DFT results

According to LDA, trigonal CoPdNi [P3m1, No. 156] has a DOS within ~0.4 eV of E_F of 1.199 states/eV per atom, a degree of spin polarisation around E_F of -65.42 % and a largest single-site spin moment (m_max) of 1.850 μ_B.
According to GGA-PBE, trigonal CsK₂ScV₂O₈ [P3̄m1, No. 164] has an electron effective mass of 1.30 m_e.
At the GGA-PBEsol level, the (112̄0) face of hexagonal MoN [P6₃/mmc, No. 194] (5.7 Å thick film) shows a workfunction of 4.24 eV. When MoN (phase not stated) is measured, the work function is 5.33 eV (capacitor top electrode material).
According to GGA-PBE, monoclinic Al₂Cu [C2/m, No. 12] has a minimum nearest-neighbour distance of 2.637 Å.